DFT results

r²SCAN+rVV10 with HSE06 band edges gives P-3m1 HfS2(0001) on P63/mmc WSe2(0001) a VBO (HfS<sub>2</sub> relative to WSe<sub>2</sub>) of -1.81 eV and a CBO (HfS<sub>2</sub> relative to WSe<sub>2</sub>) of -1.38 eV. r2SCAN gives Y<sub>2</sub>Zn<sub>2</sub>Te (yttrium zinc telluride) (P-6m2, No. 187) an adhesion work on the Mg(0001) surface (r2SCAN meta-GGA) of 1.30 J m⁻² and a r2SCAN wetting ratio with Mg(0001) of 1.061. HSE06 with spin–orbit coupling gives the InAsSb (Sb content 6.25%)/InGaSb (In content 6.25%) heterojunction, strained to InAs (001) a CBO (In<sub>0.0625</sub>Ga<sub>0.9375</sub>Sb relative to InAs<sub>0.9375</sub>Sb<sub>0.0625</sub>) of 0.845 eV, a VBO (InAs<sub>0.9375</sub>Sb<sub>0.0625</sub> relative to In<sub>0.0625</sub>Ga<sub>0.9375</sub>Sb) of -0.541 eV, a calculated bandgap of InAs<sub>0.9375</sub>Sb<sub>0.0625</sub> of 0.212 eV and a calculated bandgap of In<sub>0.0625</sub>Ga<sub>0.9375</sub>Sb of 0.516 eV. r²SCAN+rVV10 with HSE06 band edges predicts that a SiC(110) (F-43m)/ScN(100) stack, lattice match 2 has a VBO (SiC relative to ScN) of 0.0462 eV and a CBO (SiC relative to ScN) of 1.35 eV. r²SCAN+rVV10 with HSE06 band edges gives a ZnO(0001)B/BP(111)A stack, lattice match 2 a VBO (ZnO relative to BP) of -2.15 eV and a CBO (ZnO relative to BP) of -1.58 eV. r²SCAN with hybrid band edges gives the GaN–a-Sc<sub>0.6</sub>B<sub>0.4</sub>O<sub>1.5</sub> interface (remark: a learned potential made the glass) a valence band offset (barrier for holes from GaN into Sc<sub>0.6</sub>B<sub>0.4</sub>O<sub>1.5</sub>) of 0.981 eV. r²SCAN+rVV10 predicts that a RbH(100)/cubic GeTe(100) stack has an ideal work of separation of 0.300 J m⁻², a shortest nearest-neighbor distance across the interface of 3.70 Å and an interface dipole (ID) of -0.928 eV. r²SCAN+rVV10 gives a Ge<sub>2</sub>Sb<sub>2</sub>Te<sub>5</sub>(0001)/K<sub>2</sub>PtS<sub>2</sub>(001) stack an ideal work of separation of 0.379 J m⁻², a shortest nearest-neighbor distance across the interface of 3.46 Å and an interface dipole (ID) of 2.01 eV. r²SCAN+rVV10 gives P31c Si3N4(10-10) on F-43m GaAs(110) an ideal work of separation of 1.28 J m⁻², a shortest nearest-neighbor distance across the interface of 1.98 Å and an interface dipole (ID) of -0.184 eV. r2SCAN predicts that Pb in Ag at 550 K has a free energy of grain boundary segregation of -0.312 eV, an E<sub>seg</sub> at the most stable site of -0.535 eV and an excess volume per solute atom of 10.4 Å3. r²SCAN+rVV10 predicts that a ThN(100)/LaS(100) stack has an ideal work of separation of 1.08 J m⁻², a shortest nearest-neighbor distance across the interface of 2.89 Å and a work function difference (ThN minus LaS) of 0.261 eV. r²SCAN+rVV10 predicts that Fm-3m CrN(100) on Fm-3m GeTe(100) has an ideal work of separation of 0.979 J m⁻², a shortest nearest-neighbor distance across the interface of 2.81 Å and an interface dipole (ID) of 0.0853 eV.